Simulation summary

Within PBEsol on HSE06 geometries, boron substituting for aluminum (BAl) in wurtzite aluminum nitride (space group No. 186) (charge +1, spin 1/2, about Cs symmetry, nucleus: Al with 4 N at 1.87 to 1.90 Å, 1.9 Å from the atom with the most spin) is found to have an aluminum-27 nuclear quadrupole coupling eQV_zz/h of 4.77 MHz and a site spin magnetisation (Voronoi-cell integration) of 0.003 electrons.

The iron interstitial (Fe_i) in α-aluminum oxide (charge +1, spin 3/2, about Ci symmetry, nucleus: Al with 6 O at 1.84 to 2.03 Å and 1 Fe at 2.19 Å, 2.19 Å from the atom with the most spin, mean of 2 alike) was studied in r²SCAN on HSE06 geometries, where its aluminum-27 nuclear quadrupole coupling eQV_zz/h equals -6.85 MHz and its site spin magnetisation (Voronoi-cell integration) equals -0.019 electrons.